Calculated properties

Compound  Symmetry  Theory  Valence-band separation Ev1 − Ev2 [eV]
Ba3NCl3  C2/m  r²SCAN+rVV10  0.00
C14H10N2O  P2_1  r²SCAN+rVV10  0.00
YCaCsBr6  P-31c  r²SCAN+rVV10  0.00
OsPrH5  Cmcm  r2SCAN meta-GGA  0.04
Lu2Ba3O5S  P4/mmm  r2SCAN meta-GGA  0.00
HfW2O8  P213  r2SCAN meta-GGA  0.00
Bi2Cs4O5  Cm  r²SCAN+rVV10  0.13
Rb2Pb2O3  I213  r2SCAN meta-GGA  1.20
AlCd2KF8  P2/m  r2SCAN meta-GGA  0.37
Rb2SrSe2O8  R-3m  r2SCAN meta-GGA  0.00
C8H5NO5  P2_1/c  r²SCAN+rVV10  0.00
Sr4Bi6O19  I23  r2SCAN meta-GGA  0.00
AlAgGeSe4  I-4  r²SCAN+rVV10  0.25
TlLiCsCl3  P2_1/m  r²SCAN+rVV10  0.21
C28H34N8O4Se2  P-1  r²SCAN+rVV10  0.45
Na4ZnTeO6  C2  r2SCAN meta-GGA  0.00
C12H12N2O2S2  P-1  r²SCAN+rVV10  0.07
Ba3SrSn2O6  P-3m1  r2SCAN meta-GGA  0.86
CsHfSe2F  P21/m  r²SCAN+rVV10  0.08
ZnRb2Ge2O6  C222_1  r2SCAN meta-GGA  0.00
Tl2DyHoSe4  P2/m  r²SCAN+rVV10  1.01
HgCs4Sb2  R-3m  r²SCAN+rVV10  0.23
RhMgKF6  Imma  r2SCAN meta-GGA  0.08
Cs3SbS4·H2O  P2_1/c  r²SCAN+rVV10  0.00